{"compound": "slab model of the tetragonal HfO2 (110) surface (P42/nmc, free-standing, 5 cation layers)", "system": "indexing cell: 3.6 × 3.6 × 5.2 Å, adsorbates: none, symmetry: constrained", "method": "r2SCAN+rVV10", "remark": "not checked against measurements; keeps its phase only while its symmetry is held", "surface stress σs parallel to the 5.04 Å side of the cell (+ tensile, − compressive) [N/m]": 4.31, "surface stress in the in-plane direction orthogonal to the 5.04 Å edge of the surface cell (positive values tensile) [N/m]": 5.65, "absolute value of the shear surface stress τxy with x parallel to the 5.04 Å lattice vector [N/m]": 6.44}